First-principles data

orthorhombic CsP₃Si₉ [Pmmn, orthorhombic] | r2SCAN+rVV10 | atomic volume 22.3 A^3/atom
AgAuSc2O4 [Pmmn] | DFT (r2SCAN) | atomic volume 13.8 A^3/atom
KAlTaO3F3 [Ima2] | DFT (r2SCAN) | atomic volume 14.3 A^3/atom
orthorhombic Al₉Ir₃Lu₂ [Cmcm, orthorhombic] | DFT (r2SCAN) | atomic volume 16.2 A^3/atom
Sc3Se4 [Cmmm] | DFT (r2SCAN) | atomic volume 22.8 A^3/atom
TlCa4GdTh3Br23 [Pm] | r2SCAN+rVV10 | atomic volume 29.2 A^3/atom
tetragonal Al₂BeGeN₄ [I4̄, tetragonal] | DFT (r2SCAN) | atomic volume 9.9 A^3/atom
monoclinic SrFeO₄ (strontium ferrate(VI)) [P2₁/c, monoclinic] | DFT (r2SCAN) | atomic volume 14.1 A^3/atom